Simulation summary

Crystal  Symmetry  Method  Result
C4H5N2O3P  P21/c  HSE06  theoretical direct gap E<sub>g</sub>^dir 4.21 eV; theoretical band gap with SOC 4.21 eV
Sc<sub>4</sub>PbC<sub>2</sub>S  #187  r2SCAN  ω<sub>p</sub> 3.75 eV; Fermi velocity v<sub>F</sub> (rms) 6.96 ×10⁵ m/s; ρ<sub>0λ</sub> product 27.6 ×10⁻¹⁶ Ω m²; ω<sub>p</sub>,min 0.27 eV; Drude plasma energy (maximum over directions) 4.59 eV; resistivity × MFP along the best axis 18.5 ×10⁻¹⁶ Ω m²
Co<sub>4</sub>Al<sub>11</sub>  #2  r2SCAN  average atomic basin volume of cobalt from Bader analysis 26.9 Å^3; average atomic basin volume of aluminum from Bader analysis 8.6 Å^3
HfMn<sub>4</sub>Ni<sub>15</sub>  #123  r2SCAN  atomic volume 11.5 Å³ per atom
KAgIrF<sub>6</sub>  #149  r2SCAN  energy above the ground-state hull 24 meV per atom; cohesion energy 3.72 eV atom⁻¹; ρ<sub>calc</sub> 4.74 g/cm³; formation enthalpy with spin-orbit coupling -1.960 eV atom⁻¹
Ag<sub>7</sub>ZnAl<sub>4</sub>  #12  r2SCAN  number of electrons in occupied 4d states per Ag atom 9.8; centre of gravity of the occupied Ag 4d states with respect to the Fermi energy -5.78 eV; number of electrons in occupied 3d states per Zn atom 10; centre of gravity of the occupied Zn 3d states with respect to the Fermi energy -8.07 eV; number of electrons in occupied 3p states per Al atom 2.7; centre of gravity of the occupied Al 3p states with respect to the Fermi energy -3.89 eV
In(NO3)3  Cc  r2SCAN  G 9.4 GPa; elastic modulus 22.4 GPa; Poisson's ratio ν 0.19; ρ<sub>calc</sub> 2.55 g/cm³; modulus of hydrostatic compression 11.3 GPa; A<sub>U</sub> 2.5
Ba<sub>4</sub>CaSb<sub>3</sub>O<sub>12</sub>  #229  r2SCAN  asymmetry parameter η of the Sb EFG tensor 0.00; Sb quadrupolar coupling magnitude 326 MHz; highest ν<sub>NQR</sub>(Sb) 97.8 MHz
Ba<sub>4</sub>Rh<sub>3</sub>C<sub>5</sub>  #12  r2SCAN  real dielectric function ε<sub>1</sub>(633 nm) 7.3; absorptive part ε<sub>2</sub> of the complex permittivity for 633 nm light 7.6
BaRhGa<sub>6</sub>  #123  r2SCAN  minimum Ga–Ga interatomic distance 2.57 Å; distance between the nearest rhodium and gallium atoms 2.57 Å; distance between the nearest barium and gallium atoms 3.36 Å
LiNb<sub>2</sub>Po<sub>4</sub>OCl<sub>10</sub>  #1  r2SCAN+rVV10  theoretical band gap with SOC 0.08 eV
Li4Sr2CaAs4  Immm  r2SCAN  theoretical bandgap 0.00 eV